Calculated properties

formula  method  Ti-I distance to the leaving ligand in the reactant [Å]  total Wiberg-Mayer bond order to the leaving ligand  relaxed force constant of the bond that breaks [N/m]  Bader charge on the leaving ligand in the reactant [e]  electronic dissociation energy to unrelaxed fragments [kJ/mol]
the gas-phase reaction Ti(MeCp)I3 → Ti(MeCp)I2 + I  PBE0-D3(BJ)  2.597  1.02  138  -0.49  280